DFT results

compound & symmetry & system & method & remark & highest zone-center phonon frequency [cm-1] \\
\hline
In2S4Te & C2/m & (001)-plane biaxial strain: -0.75% & HSE06+D3 & without LO-TO splitting & 361 \\